We ran PBEsol on the (100) surface of Ga2Al3As3Sb2 (I-4m2) (6.2 Å film) and found that its vacuum work function is 4.91 eV.

We ran BLYP on PtPdF8 (Imm2) and found that its volume per atom is 13.4 A^3/atom.

We ran LDA on a (001) slab of PtFe2 (thickness ~11 Å, Cu replacing the outermost Fe atoms) and found that its calculated bandgap energy is 0.00 eV.

We ran HSE06@PBE on MoSeTe (P63mc) and found that its calculated bandgap energy is 1.06 eV.

We ran r2SCAN on In6N3PAs2 (P31m) and found that its formation energy per atom is -0.02 eV/atom.

When the (010) surface of SrCF (C2/m) (4.1 Å thick layer) is calculated with LDA, the ionization potential is 4.76 eV.

When S substituting for As in CuGa3As2Te2 (P-4m2) (1 in 8) is calculated with PBEsol (remark: doubtful), the substitutional energy is 0.11 eV.

We ran HSE06 on the (10-10) surface of Zn6Se5Te (P31m) (6.0 Å film) and found that its electron affinity χ is 3.15 eV.

We ran HISS on the (110) surface of Ni2Co2GeSi3 (Fmm2) (11.0 Å thick layer) (remark: doubtful) and found that its spin polarization near the Fermi level is 22.25 %.

When TaMgGe (P4/nmm) is calculated with HSE12s, the D(E) averaged from about 0.2 eV below to about 0.2 eV above E_F is 0.328 states/eV per atom.

We ran PBEsol on a Ca atom occupying a K lattice site in KCsO2 (C2/c) (1 in every 8 substituted) and found that its total magnetization of the cell is 1 μB and its largest local magnetic moment (spin contribution) is 0.038 μB.

We ran HISS on the (010) surface of CoLaN3 (C2/m) (8.0 Å thick layer) and found that its ionization potential is 3.44 eV.

We ran HSE06 on the (100) surface of EuCuGa3 (I4mm) (6.3 Å film) (remark: not the ground state; doubtful) and found that its D(E) averaged from about 0.2 eV below to about 0.2 eV above E_F is 0.454 states/eV per atom.

We ran HSE06 on a neutral Cl vacancy in CsMnBiCl6 (P312) (27-atom cell) and found that its largest local magnetic moment (spin contribution) is 4.608 μB.

We ran rVV10 on a neutral H interstitial in PH4Br (P4/nmm) (48-atom cell) and found that its total magnetization of the cell is 1 μB.

We ran HSEsol on the (101) surface of SnAu4Y (P4/mmm) (13.5 Å thick layer) and found that its vacuum work function is 4.57 eV.

When the (001) surface of Zn3Ni4Mn2 (C2/m) (22.1 Å thick layer) is calculated with r2SCAN, the D(E) averaged from about 0.2 eV below to about 0.2 eV above E_F is 0.504 states/eV per atom, the spin polarization near the Fermi level is -25.29 % and the largest local magnetic moment (spin contribution) is 3.656 μB.

When the (001) surface of VNiO4 (C2/m) (12.0 Å thick layer) is calculated with HSE06, the largest local magnetic moment (spin contribution) is 1.014 μB.

When a sheet of Zr2Sn3Se10 (C2/m) (2 layers) is calculated with HSE06+D3, the mean NN distance is 2.669 Å, the separation of the outermost nuclei along the surface normal is 9.672 Å and the average interlayer distance d is 6.385 Å.

We ran PBEsol on Mo5CrTa4C4N6 (P3m1) (near configuration) (remark: doubtful: the cells may differ in a second way, such as a distortion that only some of them made, so their differences needn't come from the stated change) and found that its pair association energy (negative favors association) is -0.130 eV.

We ran r2SCAN on the (100) surface of SrAuZnSi2 (I-4m2) (8.5 Å film) and found that its surface energy per unit area is 0.96 J/m2.

When Re substituting for Ga in zinc-blende GaAs (F-43m) (1 in 16) is calculated with evGW0@r2SCAN, the calculated width of the largest electronic gap close to E_F is 0.948 eV and the calculated energy of the lowest unoccupied state relative to the highest occupied state is 0.948 eV. Experimentally, undoped GaAs (zincblende, F-43m) has a band gap of 1.42 eV (298 K).

When Al8FeMn7 (Cmmm) (middle dopant pair) is calculated with PBEsol+DMFT, the largest lasting magnetic moment of any d shell in the paramagnetic regime is 2.108 μB and the largest instantaneous d-shell magnetic moment is 2.645 μB.

We ran MACE-MPA-0 (machine-learned potential) on a neutral In vacancy in InIr2Sc4 (R-3m) (49-atom cell, μ_i = μ_i(pure element)) and found that its E_form is 0.80 eV.